cubic MnSe<sub>2</sub> (Pa-3), +3% biaxial strain in the (001) plane
functional: PBEsol
remark: not the ground state; doubtful
energy relative to the unstrained cell: 26.92 meV/atom

Sc3InGaN5 (Cm), -2.4% biaxial strain in the (001) plane
functional: PBEsol
energy relative to the unstrained cell: 17.09 meV/atom
mean in-plane stress, positive in tension: -10.29 GPa

rhombohedral ordered Si<sub>0.5</sub>Ge<sub>0.25</sub>Sn<sub>0.25</sub> (R3m), +2.4% uniaxial strain along [1-100]
functional: rSCAN
energy relative to the unstrained cell: 5.132 meV/atom
uniaxial stress, positive in tension: 2.795 GPa

tetragonal BaSnO<sub>2</sub> (P4mm), -2.25% biaxial strain in the (001) plane
functional: r²SCAN
energy relative to the unstrained cell: 4.328 meV/atom
mean in-plane stress, positive in tension: -1.627 GPa

CoCuAl2 (R3m), +3% biaxial strain in the (10-10) plane, other dimensions held
functional: EAM (force field)
energy relative to the unstrained cell: 16.41 meV/atom
mean in-plane stress, positive in tension: 5.940 GPa

orthorhombic Cu<sub>2</sub>AuAg (Pmm2), +0.5% biaxial strain in the (001) plane
functional: EAM (force field)
energy relative to the unstrained cell: 0.364 meV/atom
mean in-plane stress, positive in tension: 0.786 GPa

KLaSn2O6 (P4/mmm), +2% biaxial strain in the (110) plane
functional: PET-OMat-S (machine-learned potential)
energy relative to the unstrained cell: 9.232 meV/atom
mean in-plane stress, positive in tension: 5.160 GPa

trigonal CaMg<sub>2</sub>Sb<sub>2</sub> (P-3m1), +1.5% biaxial strain in the (0001) plane, other dimensions held
functional: PET-OMAD-S+D3(BJ) (machine-learned potential)
energy relative to the unstrained cell: 4.266 meV/atom
mean in-plane stress, positive in tension: 1.654 GPa

hexagonal Ta<sub>2</sub>VN<sub>3</sub> (P-6), -0.75% biaxial strain in the (0001) plane
functional: PBE
energy relative to the unstrained cell: 2.695 meV/atom
mean in-plane stress, positive in tension: -4.971 GPa

Ni7Au (Fm-3m), +4.5% shear strain between [110] and [001]
functional: EAM (force field)
energy relative to the unstrained cell: 7.363 meV/atom
shear stress: 4.470 GPa

HgZn2SeTe2 (P3m1), -3.6% biaxial strain in the (0001) plane
functional: PBE+D3
energy relative to the unstrained cell: 20.77 meV/atom
mean in-plane stress, positive in tension: -3.348 GPa

trigonal Pt<sub>3</sub>TeSe<sub>5</sub> (P3m1), +1.6% biaxial strain in the (0001) plane
functional: r2SCAN+D3(BJ)
energy relative to the unstrained cell: 5.762 meV/atom
mean in-plane stress, positive in tension: 2.609 GPa

monoclinic SnSi<sub>5</sub>Ge<sub>6</sub> (Cm), +2.4% uniaxial strain along [100]
functional: GFN1-xTB (tight binding)
energy relative to the unstrained cell: 4.568 meV/atom
uniaxial stress, positive in tension: 2.532 GPa

cubic CoAl (P2<sub>1</sub>3), +3% biaxial strain in the (111) plane
functional: PBEsol
remark: doubtful
energy relative to the unstrained cell: 18.89 meV/atom

Rb2AgInCl6 double perovskite (Fm-3m), -0.5% biaxial strain in the (001) plane
functional: PBEsol
energy relative to the unstrained cell: 0.332 meV/atom
mean in-plane stress, positive in tension: -0.305 GPa

orthorhombic TiRuIr<sub>2</sub>O<sub>8</sub> (Cmm2), +1.6% uniaxial strain along [010], other dimensions held
functional: SevenNet-0 (machine-learned potential)
energy relative to the unstrained cell: 3.641 meV/atom
uniaxial stress, positive in tension: 6.593 GPa

4H-SiC (P6<sub>3</sub>mc), +3% uniaxial strain along [0001]
functional: EDIP (force field)
energy relative to the unstrained cell: 11.63 meV/atom
uniaxial stress, positive in tension: 12.01 GPa

trigonal AlBP<sub>2</sub> (P3m1), -1% biaxial strain in the (0001) plane
functional: PBEsol
energy relative to the unstrained cell: 2.415 meV/atom
mean in-plane stress, positive in tension: -2.443 GPa

monoclinic In<sub>3</sub>Ga<sub>2</sub>AlSb<sub>6</sub> (Cm), -0.75% biaxial strain in the (001) plane
functional: PBEsol
energy relative to the unstrained cell: 1.146 meV/atom
mean in-plane stress, positive in tension: -0.757 GPa

monoclinic Fe<sub>2</sub>PdNiB<sub>2</sub> (Cm), +2.25% shear strain between [100] and [010]
functional: PET-OMat-S (machine-learned potential)
energy relative to the unstrained cell: 1.012 meV/atom
shear stress: 1.494 GPa

PbO, nanosheet, +0.75% biaxial strain in its plane
functional: PET-OMat-S (machine-learned potential)
energy relative to the unstrained cell: 0.803 meV/atom
mean in-plane stress, positive in tension: 0.407 N/m

Ru2Ir2Co (R3m), +1.5% uniaxial strain along [0001]
functional: PET-OMat-S (machine-learned potential)
energy relative to the unstrained cell: 4.714 meV/atom
uniaxial stress, positive in tension: 7.232 GPa

monoclinic Mg<sub>2</sub>Zn<sub>5</sub>O<sub>7</sub> (Cm), +2.4% biaxial strain in the (001) plane
functional: SevenNet-0 (machine-learned potential)
energy relative to the unstrained cell: 9.441 meV/atom
mean in-plane stress, positive in tension: 5.051 GPa

alpha-quartz SiO<sub>2</sub> (P3<sub>2</sub>21), +3% uniaxial strain along [1-100], other dimensions held
functional: PBE
energy relative to the unstrained cell: 3.205 meV/atom
uniaxial stress, positive in tension: 2.667 GPa

tetragonal PbZnSnSe<sub>4</sub> (I-4), -1% uniaxial strain along [001]
functional: PET-OMAD-S (machine-learned potential)
energy relative to the unstrained cell: 0.234 meV/atom
uniaxial stress, positive in tension: -0.244 GPa

trigonal ordered ZnS<sub>0.5</sub>Se<sub>0.5</sub> (P3m1), +1% biaxial strain in the (0001) plane
functional: rVV10
energy relative to the unstrained cell: 1.744 meV/atom
mean in-plane stress, positive in tension: 1.301 GPa

tetragonal K<sub>2</sub>MgH<sub>4</sub> (I4/mmm), +3.6% biaxial strain in the (001) plane
functional: AM05
energy relative to the unstrained cell: 5.816 meV/atom
mean in-plane stress, positive in tension: 1.621 GPa

monoclinic ordered Sc<sub>0.5</sub>In<sub>0.5</sub>N (C2/m), +3% biaxial strain in the (001) plane
functional: MACE-MPA-0 (machine-learned potential)
energy relative to the unstrained cell: 19.93 meV/atom
mean in-plane stress, positive in tension: 8.193 GPa

GaSe, sheet, +1.2% biaxial strain in its plane
functional: PBE
energy relative to the unstrained cell: 1.977 meV/atom
mean in-plane stress, positive in tension: 0.981 N/m

orthorhombic ordered HgSe<sub>0.25</sub>Te<sub>0.5</sub>S<sub>0.25</sub> (Aem2), -1.5% biaxial strain in the (001) plane
functional: PBEsol
energy relative to the unstrained cell: 1.679 meV/atom
mean in-plane stress, positive in tension: -0.586 GPa

rhombohedral ordered AlP<sub>0.25</sub>As<sub>0.75</sub> (R3m), -3% biaxial strain in the (0001) plane
functional: PET-MAD-S 1.6 (machine-learned potential)
energy relative to the unstrained cell: 20.71 meV/atom
mean in-plane stress, positive in tension: -5.262 GPa

monoclinic Li<sub>3</sub>Mn<sub>3</sub>SbO<sub>8</sub> (C2/m), +2.4% biaxial strain in the (001) plane
functional: MACE-MPA-0 (machine-learned potential)
energy relative to the unstrained cell: 6.787 meV/atom
mean in-plane stress, positive in tension: 3.886 GPa